amorphous In-Ga-Zn oxide (In:Ga:Zn = 10:1:1), O atom (bonded to 4 In at 2.07 to 2.33 Å), defect-free, quenched sample 1; r2SCAN meta-GGA (remark: such values missed their lab check; a learned potential made the glass); C_Q(¹⁷O) -2.49 MHz; η (EFG) 0.31
Cu3Au-type Pt3Zn; rev-vdW-DF2 (remark: not checked against measurements); harmonic formation enthalpy at 298 K -0.316 eV/atom
the reaction TaF5* → TaF4* + F* on Al-terminated Al3Ta(110); RPBE//rev-vdW-DF2; forward barrier Ea,fwd, referenced to the adsorbed reactant 0.07 eV; apparent activation barrier, referenced to the gas-phase reactant -0.81 eV
polar orthorhombic (Pca21) Hf0.5Zr0.5O2 with Gd on 6.25% of the cation sites and compensating vacancies on 1.56% of the O sites, (111) film at +2% biaxial strain, one quasi-random Hf15Zr15Gd2O63 cell; DFT-LDA (remark: not checked against measurements); unit-cell edge length a 5.249 angstrom; unit-cell dimension along the b axis 5.059 angstrom; unit-cell edge c 5.079 angstrom
PH* dissociation to H* and P* on the Rh(111) surface; harmonic transition-state theory on RPBE//rev-vdW-DF2 (remark: the saddle is mainly another motion than the bond's breaking); log10 of the forward rate coefficient in s⁻¹ at 200 °C 9.9; log10 of the forward rate coefficient in s⁻¹ at 300 °C 10.5; log10 of the forward rate coefficient in s⁻¹ at 400 °C 10.9; log10 of the reverse rate coefficient in s⁻¹ per surface site at 300 °C, for unit coverages of the reacting species 5.7
the gas-phase dissociative electron attachment e⁻ + BH(OH) → BH⁻ + OH; ωB97M-V//ωB97X-D3(BJ) (remark: not checked against measurements); thermochemical onset at 0 K 5.39 eV
clean Ru(0001), H2 adsorbed on a full inhibitor layer of bis(dimethylamino)dimethylsilane (bound by SiMe2(NMe2)2 → SiC6H17N2* + ½ H2; 1.9 per nm²), 1.57 nm² cell, gas at 10 Pa; transition-state theory on optB88-vdW//r²SCAN+rVV10 (remark: r2SCAN+rVV10 missed its lab check on layers' densities and losses; the reference surface relaxed to a lower form); base-10 logarithm of the equilibrium fractional coverage of the intact adsorbate at 250 °C, without reactions -8.6
NH3 adsorbed on Si0.5Ge0.5(100) with OH on the Si and H on the Ge of each dimer, on alternate sides of the row, coverage 0.82 per nm², intact; r²SCAN+rVV10 (remark: one random arrangement of the alloy); shortest O-H···N hydrogen bond length, from surface H to acceptor N 1.67 angstrom; largest change in N-H bond length on adsorption 0.005 angstrom
gaseous AsI3, name: arsenic triiodide; ωB97X-D3(BJ); Hirshfeld charge on As 0.19 e; Hirshfeld partial charge on each iodine atom -0.07 e
β-Ga2O3 (C2/m), Pt on Ga's site, on the Ga site with 6 O neighbours at a mean 2.00 Å, net spin 1 μB at charge 0 and 0 μB at charge -1; HSE06 hybrid DFT; (0/-1) thermodynamic transition level above the valence band edge 4.09 eV; (0/-1) thermodynamic transition level below the conduction band edge 0.12 eV
hexagonal boron nitride, N antisite on the B site next to H at an interstitial site, at the measured lattice, charge +1, C3v symmetry, atom: the defect's H, with 1 N as neighbours; r2SCAN meta-GGA; H···N distance to the nearest acceptor that the N–H bond points toward 1.86 angstrom; N···N distance to the nearest acceptor that the N–H bond points toward 2.91 angstrom; N–H···N bond angle for the closest acceptor that N–H points towards 180 deg
otherwise clean Si(001)-2×1, with one Sn atom in the nearest like top site that isn't bonded to the site, reaction H* + H* → H2(g) (recombinative desorption) at the two atoms of one dimer (Si-H and Si-H), 2.36 nm² cell; transition-state theory on r²SCAN+rVV10 (remark: this method missed its lab check on barriers); log10 of the rate constant in s⁻¹ at 400 °C -4.4; log10 of the rate constant in s⁻¹ at 600 °C -0.3; log10 of the rate constant in s⁻¹ at 800 °C 2.3; log10 of the rate constant in s⁻¹ at 1000 °C 4.1
an extra Ru atom in amorphous Cu50Zr50, relaxed from the largest voids, mean over sites; r2SCAN meta-GGA (remark: a learned potential made the glass); QTAIM charge of Ru at the equilibrium position -1.78 e; VB(Ru), relaxed site 22.2 Å3; μ(Ru) at the equilibrium site 0.0 μB; nearest-neighbor distance of Ru in the relaxed structure 2.47 angstrom
β-Si3N4 (P63/m), P on N's site, on the N site with 3 Si neighbours at a mean 1.73 Å, net spin 1 μB at charge +1 and 0 μB at charge 0, in a metastable form at charge 0; r2SCAN meta-GGA (remark: one charge is never the lowest (negative U); such values missed their lab check); FWHM at 0 K of the luminescence from electron capture by a centre of charge +1 0.60 eV; full width at half maximum of the emission band at 0 K for hole capture at charge 0 0.55 eV
GeH4 adsorbed on hydroxylated α-Al2O3(0001), with 15.3 bridging OH per nm², coverage 0.73 per nm², intact; rev-vdW-DF2//r²SCAN+rVV10 (remark: not checked against measurements); adsorption energy E_ads (negative = exothermic) -0.25 eV
the gas-phase ion-pair formation e⁻ + MoO2EtCl → MoO2Cl⁻ + C2H5⁺ + e⁻; B2GP-PLYP-D3(BJ)//ωB97X-D3(BJ) (remark: not checked against measurements; a ground state's spin is unsure); thermochemical onset at 0 K 8.77 eV